When Sc3SeS2 [C2/m] is calculated with DFT-r2SCAN, the electronic DOS in a window of about ±0.4 eV centered on the Fermi energy is 0.548 states/eV per atom.

When a (010) slab of Cd3HgSeTe3 [Cm] (9.1 Å film) is calculated with HISS, the conduction band minimum below the vacuum level is 3.92 eV.